## Ba2Ca3Pt4 [P21/c]
DFT-r2SCAN results
product of resistivity and electron mean free path along the least favourable axis: 53.6 ×10⁻¹⁶ Ω m²

## MgCm2IrO6 [P21/c]
DFT-r2SCAN results
product of resistivity and electron mean free path along the least favourable axis: 534 ×10⁻¹⁶ Ω m²
degree of spin polarization of the current: 100 %

## LuZn3 [Pnma]
DFT-r2SCAN results
product of resistivity and electron mean free path along the least favourable axis: 24.9 ×10⁻¹⁶ Ω m²

## C3Hf4Zn [P63/mmc]
DFT-r2SCAN results
product of resistivity and electron mean free path along the least favourable axis: 66.9 ×10⁻¹⁶ Ω m²

## Mg2InN [R-3m]
DFT-r2SCAN results
product of resistivity and electron mean free path along the least favourable axis: 71.3 ×10⁻¹⁶ Ω m²

## As2Pd2Pr [I4/mmm]
DFT-r2SCAN results
product of resistivity and electron mean free path along the least favourable axis: 20.9 ×10⁻¹⁶ Ω m²

## NiY6Zn5 [Cmmm]
DFT-r2SCAN results
product of resistivity and electron mean free path along the least favourable axis: 19.9 ×10⁻¹⁶ Ω m²

## In2PdPt9 [P4/mmm]
DFT-r2SCAN results
product of resistivity and electron mean free path along the least favourable axis: 14.6 ×10⁻¹⁶ Ω m²